Computed values

According to DFT-r2SCAN, Au₄Ba₂Ge₃Zn in No. 115 has an optical reflectivity R at 450 nm of 50 %, an optical reflectivity R at 550 nm of 57 %, an optical reflectivity R at 633 nm of 53 % and an optical reflectivity R at 650 nm of 53 %. At the DFT-r2SCAN level, Heusler GeLiNi₂ in No. 225 shows a nickel 3d occupation number per atom of 9.0, an occupied Ni 3d band center relative to the Fermi level of -2.06 eV, a germanium 4s occupation number per atom of 1.4, an occupied Ge 4s band center relative to the Fermi level of -9.91 eV, a germanium 4p occupation number per atom of 3.4 and an occupied Ge 4p band center relative to the Fermi level of -4.29 eV. At the DFT-r2SCAN level, La4Ir2F in Fd-3m shows a bare plasma frequency ω_pl of 2.21 eV, an rms electron group velocity at E_F of 2.88 ×10⁵ m/s, a bulk resistivity × electron mean free path of 33.4 ×10⁻¹⁶ Ω m² and a spin polarization of the current of 67 %. According to r2SCAN shifted to the HSE06 gap, K2Li2ThO4 in C2/m has an index of refraction at 589 nm almost perpendicular to the ab-plane of 1.74, a refractive index at 589 nm in a direction 5° from the a axis of 1.78 and an index of refraction for b-polarized light (589 nm) of 1.80. According to r2SCAN+U, F₄MnZn in No. 15 has a ΔE to next VB (same spin) of 0.45 eV. At the DFT-r2SCAN level, Sm3Ru2Ge4 in C2/m shows a shear modulus of 52.9 GPa, a Young modulus of 136 GPa, a Poisson coefficient of 0.28, a theoretical density of 8.45 g/cm^3, a bulk modulus of elasticity of 104 GPa and a universal anisotropy index A^U of 0.81. According to r2SCAN+U, MgMn₅O₂₄P₆Ti in No. 1 has a V/N of 12.7 Å³ per atom. At the DFT-r2SCAN level, MgRh2Zn8 in C2/m shows a λ at the reflectance dip of 470 nm and a reflectance at the local minimum of the reflection spectrum of 52 %. At the DFT-r2SCAN level, N₄Na₂NpU in No. 10 shows a neptunium 5f occupation number per atom of 3.8, a centroid of the occupied Np 5f PDOS (E_VBM = 0) of -1.46 eV, a nitrogen 2p occupation number per atom of 3.8 and a centroid of the occupied N 2p PDOS (E_VBM = 0) of -3.10 eV. According to r2SCAN+rVV10, BaS₄Sr₃ in No. 65 has a K/G of 1.58, a v_l of 5.00 km s⁻¹, a shear wave velocity of 2.93 km s⁻¹, a v_m of 3.25 km s⁻¹, a θ_D of 316 K and a lower limit of lattice thermal conductivity of 0.65 W/m·K. At the DFT-r2SCAN level, Cu₃Te₈V₄ in No. 160 shows a Cu local moment of -0.07 Bohr magnetons. At the DFT-r2SCAN level, Ga₂Y₃Zn₄ in No. 12 shows an average net Bader charge per Y atom of 1.63 e, an average net Bader charge per Zn atom of -0.70 e and an average net Bader charge per Ga atom of -1.04 e. According to DFT-r2SCAN, LaSc2Mg3 in P4/mmm has a lanthanum 5d occupation number per atom of 2.8, an occupied La 5d band center relative to the Fermi level of -1.07 eV, a lanthanum 4f occupation number per atom of 0.1, an occupied La 4f band center relative to the Fermi level of -0.62 eV, a scandium 3d occupation number per atom of 2.1 and an occupied Sc 3d band center relative to the Fermi level of -0.86 eV. At the DFT-r2SCAN level, FePd₅V₂ in No. 55 shows a V local moment of 1.92 Bohr magnetons and a Fe local moment of -3.23 Bohr magnetons. At the DFT-r2SCAN level, Ti4AuZn5 in C2/m shows a V/N of 15.5 Å³ per atom. At the DFT-r2SCAN level, Pd₅Pt₂Ta in No. 55 shows a Ta–Pd nearest-neighbor distance of 2.72 angstrom, a Ta–Pt nearest-neighbor distance of 2.72 angstrom and a Pd–Pt nearest-neighbor distance of 2.73 angstrom.